DFT results

Crystal & Space group & Theory & Remark & E$_{FM}$ − E$_{AFM}$ for the lowest antiparallel configuration (RPA) [meV per magnetic atom] \\
\hline
HfVO$_{4}$ & C2/m, No. 12 & derived from the RPA on the spins' coupling (on r²SCAN+U's orbitals) & too small to rank the orders & 0.4 \\
NH4FePO4·H2O & Pc & derived from the RPA on the spins' coupling (on r²SCAN+U's orbitals) & - & 9 \\
tetragonal perovskite PbVO$_{3}$ & - & derived from the RPA on the spins' coupling (on r²SCAN+U's orbitals) & - & 17 \\
HfV$_{2}$O$_{6}$ & C2/m, No. 12 & derived from the RPA on the spins' coupling (on r²SCAN+U's orbitals) & too small to rank the orders & 1 \\
MgFe$_{2}$Cr$_{3}$O$_{8}$ & R3m, No. 160 & derived from the RPA on the spins' coupling (on r²SCAN+U's orbitals) & - & 44 \\
SrMnSeO6 & P312 & derived from the RPA on the spins' coupling (on r²SCAN+U's orbitals) & - & 9.2 \\
Co2Sc2O3Se2 & Immm & derived from the RPA on the spins' coupling (on r²SCAN+U's orbitals) & - & 50 \\
SnVO4 & I41md & derived from the RPA on the spins' coupling (on r²SCAN+U's orbitals) & too small to rank the orders & 0.0 \\
V(BF$_{4}$)$_{2}$ & C2/m, No. 12 & derived from the RPA on the spins' coupling (on r²SCAN+U's orbitals) & too small to rank the orders & 0.1 \\
Fe(C$_{4}$H$_{8}$O$_{2}$)Cl$_{2}$·2H$_{2}$O & P2$_{1}$/c, No. 14 & derived from the RPA on the spins' coupling (on r²SCAN+U's orbitals) & too small to rank the orders & 0.2 \\
Mn$_{3}$Si$_{2}$Se$_{6}$ & P-31c, No. 163 & derived from the RPA on the spins' coupling (on r²SCAN+U's orbitals) & - & 31 \\
AgMnF₆ & P1̄, triclinic & derived from the RPA on the spins' coupling (on r²SCAN+U's orbitals) & - & 6.6 \\
TiVO4 & C2221 & derived from the RPA on the spins' coupling (on r²SCAN+U's orbitals) & too small to rank the orders & -1 \\
NaMnCrF$_{6}$ & P321, No. 150 & derived from the RPA on the spins' coupling (on r²SCAN+U's orbitals) & too small to rank the orders & 2 \\
Fe$_{2}$Ti$_{2}$O$_{7}$ & C2/m, No. 12 & derived from the RPA on the spins' coupling (on r²SCAN+U's orbitals) & - & 45 \\
o-LiMnO$_{2}$ & - & derived from the RPA on the spins' coupling (on r²SCAN+U's orbitals) & - & 90 \\
Sr2VO(PO4)2 & Cc & derived from the RPA on the spins' coupling (on r²SCAN+U's orbitals) & too small to rank the orders & 0.3 \\